Computed values

Q: What does r²SCAN give for BaGe3 (P63/mmc)?
A: The density is 5.66 g/cc, the decomposition energy ΔEd (compound minus competing phases) is 83 meV per atom, the cohesive energy per atom is 3.81 eV/atom and the electronic density of states at the Fermi level N(EF) is 0.34 per eV per atom.

Task: estimate the r²SCAN result for orthorhombic AlZnON (Pna21).
Answer: volume 11.1 Å³/atom

Q: What does r2SCAN+rVV10 give for rhombohedral Bi17As2 (R3)?
A: The net spin moment is 0.00 Bohr magnetons per atom.

Q: What does r2SCAN's bands fitted to HSE06's (with spin-orbit coupling) give for orthorhombic AgNaSb2 (Pna21) (temperature: 900, bands: hse06, carriers: electrons, doping: 19)?
A: The Eg of the adopted band structure in HSE06 with spin-orbit interaction is 0.84 eV.

Q: What does r²SCAN give for B2O3 (Pbca)?
A: The bulk modulus B is 235 GPa.
Experimentally, B2O3 (amorphous) has a bulk modulus of 12.83 GPa (adiabatic, from measured elastic constants, Brillouin scattering).

Task: estimate the r2SCAN, for the best-conducting or the mean polarisation result for tetragonal AlCs8O4 (I-42m) (wavelength: 555, thickness: 200).
Answer: lowest plasmon energy (best-conducting or mean polarization) 1.50 eV and photon energy for an interband contribution of 1 to the imaginary permittivity (light polarized along the best-conducting direction or polarization-averaged) 5.10 eV

Task: estimate the PBEsol result for cubic Ni2MgGe (Fm-3m).
Answer: volume 12.4 Å³/atom

Q: What does Boltzmann equation in PET-OMat, on a structure that the potential relaxed and DFT didn't give for orthorhombic CaNpO4 (calcium neptunate) (Cmmm) (temperature: 300)?
A: The MLIP-BTE fraction of phonon thermal conductivity arising from intermode tunneling at room temperature is 2.00 %, the fractional four-phonon scattering rate Γ4/Γ_tot of heat-carrying phonons at room temperature from the Boltzmann transport equation (BTE) using an ML interatomic potential is 6.0 %, the phonon mean free path at 50% cumulative lattice thermal conductivity at room temperature (BTE, machine-learning potential) is 23.5 nm, the MLIP lattice thermal conductivity in the a direction at room temperature from the phonon BTE is 4.27 W/m-K, the lattice thermal conductivity κb at room temperature from BTE calculations with an ML potential is 6.52 W/m-K and the phonon thermal conductivity along the c axis at room temperature from the BTE with an ML potential is 15.31 W/m-K.

Task: estimate the r2SCAN+rVV10 result for rhombohedral InZn2PSe2 (R3m) (temperature: 300).
Answer: lattice thermal conductivity along the most conductive direction at room temperature (BTE, r2SCAN) 13.79 W/m-K, average lattice thermal conductivity κL at room temperature without isotope scattering (Boltzmann transport equation, r2SCAN) 13.83 W/m-K, four-phonon scattering fraction for heat-carrying modes at room temperature from the Boltzmann transport equation with r2SCAN 17.3 %, Λ50 at room temperature (phonon BTE, r2SCAN) 116.4 nm, κL along a at room temperature (BTE, r2SCAN) 13.79 W/m-K and lattice thermal conductivity along the b axis at room temperature (BTE, r2SCAN) 13.79 W/m-K

Task: estimate the r²SCAN result for orthorhombic PtNiS2 (Pmna).
Answer: formation energy -0.48 eV/atom

Q: What does HSE06 give for tetragonal GaNaK2H2F4 (I4/mmm)?
A: The calculated band gap Eg is 6.94 eV.

Task: estimate the r2SCAN+rVV10 result for orthorhombic CdDyCsSe3 (Cmcm).
Answer: formation energy -1.61 eV/atom